Crystal  Symmetry  Functional  Remark  Result
Ag2HgSnSe2S2  C2  hybrid DFT (HSE06)  -  electron effective mass m* 0.09 mₑ
TlAlPAs  R3m  MS2  doubtful: it includes the strain energy of another functional's geometry  formation energy -0.21 eV per atom
AlSb (aluminum antimonide)  P6_3/mmc  DFT (PBEsol)  doubtful  density of electronic states g(E) within roughly 0.2 eV on either side of the Fermi level 0.358 states/eV per atom
Mg3BeP2N6  P1  DFT (PBEsol)  -  K0 172 GPa
ZrTeS4  P2/m  rev-vdW-DF2  -  K0 34 GPa
Ba3Pd3Zn3Ga2Si  Cm  DFT (r2SCAN)  -  theoretical density 6.251 g cm⁻³; mean nearest-neighbour (NN) spacing 2.709 Å; a 7.612 Å; unit cell dimension b 13.22 Å; lattice constant c 6.315 Å; angle β between the conventional lattice vectors a and c 113.7 deg
Y2Se2S  P-1  PET-OMat-S (machine-learned potential)  -  K0 43 GPa
KBa2BiO5  Immm  GAM  doubtful: it includes the strain energy of another functional's geometry  formation energy -1.64 eV per atom